Simulation summary

Cd2ZnS3 (Imm2), start: r²SCAN, carriers: holes | G₀W₀@r²SCAN | G₀W₀ quasiparticle hole mass in the direction of smallest mass 0.42 mₑ | one-shot GW effective mass of holes in the heaviest direction 1.84 mₑ | m*_DOS (holes, G0W0) 1.06 mₑ | assured m*_DOS,h (G₀W₀) 1.06 mₑ | hole complexity factor (G0W0) 1.7 | assured Nv*K* for holes from single-shot GW 1.7
Ag2O3 (Fdd2), start: r²SCAN, carriers: holes | G₀W₀@r²SCAN | G₀W₀ quasiparticle hole mass in the direction of smallest mass 3.46 mₑ | one-shot GW effective mass of holes in the heaviest direction 5.58 mₑ | assured m*_DOS,h (G₀W₀) 3.33 mₑ | hole complexity factor (G0W0) 2.1 | assured Nv*K* for holes from single-shot GW 0.9
Zn2SnS4 (I-4), start: r²SCAN, carriers: holes | G₀W₀@r²SCAN | G₀W₀ quasiparticle hole mass in the direction of smallest mass 0.90 mₑ | one-shot GW effective mass of holes in the heaviest direction 1.16 mₑ | assured m*_DOS,h (G₀W₀) 1.31 mₑ | hole complexity factor (G0W0) 1.6 | assured Nv*K* for holes from single-shot GW 1.6
Ga2SiS (I-42d), start: r²SCAN, carriers: holes | G₀W₀@r²SCAN | G₀W₀ quasiparticle hole mass in the direction of smallest mass 0.80 mₑ | one-shot GW effective mass of holes in the heaviest direction 0.84 mₑ | assured m*_DOS,h (G₀W₀) 1.78 mₑ | hole complexity factor (G0W0) 4.1 | assured Nv*K* for holes from single-shot GW 2.8
zinc blende cadmium telluride, start: r²SCAN, carriers: holes | G₀W₀@r²SCAN | G₀W₀ quasiparticle hole mass in the direction of smallest mass 0.53 mₑ | one-shot GW effective mass of holes in the heaviest direction 0.53 mₑ | assured m*_DOS,h (G₀W₀) 0.83 mₑ | hole complexity factor (G0W0) 1.9 | assured Nv*K* for holes from single-shot GW 1.9